Calculated properties

| crystal | space group | theory | remark | result |
|---|---|---|---|---|
| chalcopyrite AlGaN$_{2}$ | - | BLYP | doubtful: it includes the strain energy of another functional's geometry | formation energy per atom -0.93 eV atom⁻¹ |
| Zr$_{2}$TiS$_{2}$Se$_{4}$ | C2/m | r2SCAN+D3(BJ) | - | min. optical phonon freq. at Γ (imag. as negative) 44.86 1/cm |
| Al$_{3}$BPAsSb$_{2}$ | Amm2 | PET-OMAD-S (machine-learned potential) | - | formation energy per atom 0.01 eV atom⁻¹ |
| BaRbAs | F$\bar{4}$3m | GGA-PBEsol | without LO-TO splitting | highest-frequency Γ mode without LO–TO splitting 115 1/cm |